Simulation summary

Si2CGe (space group Pmn2_1, No. 31), biaxially strained by +0.75% in the (001) plane by TPSS → N(E) within ~0.2 eV of EF 0.112 states/eV per atom, E_strained − E_unstrained 1.014 meV atom⁻¹, mean biaxial stress (tension positive) 1.551 GPa
SiGe (space group P2_1/m, No. 11), +2.4% biaxial strain in (001), no Poisson relaxation by GGA-PBE → theoretical direct band gap 0.585 eV
Ge2CO2, 2D sheet, -3% in-plane biaxial strain by PBE0@PBE → theoretical band gap Eg 3.94 eV
AlGaPSb (space group Pmm2, No. 25) by GGA-PBE → polycrystalline shear modulus in the Voigt-Reuss-Hill approximation 37.00 GPa, VRH-averaged elastic modulus E 91.83 GPa
Ge2BiGaTe5 (space group P3m1, No. 156), +2% [1-100] uniaxial strain by rev-vdW-DF2 → theoretical band gap Eg 0.00 eV
4H-SiC (space group P6_3mc, No. 186) by r²SCAN → energy per atom referenced to the R3m structure -0.52 meV atom⁻¹
SnVS4 (space group Imma, No. 74) by GGA-PBE → heat of formation -0.54 eV per atom
In4As2NSb (space group Pm, No. 6) by GGA-PBE → N(E) within ~0.2 eV of EF 0.121 states/eV per atom
VSnBa2O6 (space group P4/mmm, No. 123) by PET-OMat-S (machine-learned potential) → average volume per atom 13.8 Å³/atom
Cu2GaAlSe4 (space group I-4) by PET-OMat-S+D3(BJ) (machine-learned potential) → average volume per atom 21.5 Å³/atom
SnHfO4 (space group Cmmm, No. 65), +3% [100] uniaxial strain, lateral dimensions fixed by HSE06@PBE → theoretical direct band gap 3.597 eV
Fe2SnF6 (space group P4_2/mnm, No. 136) by PBE+U → heat of formation -2.55 eV per atom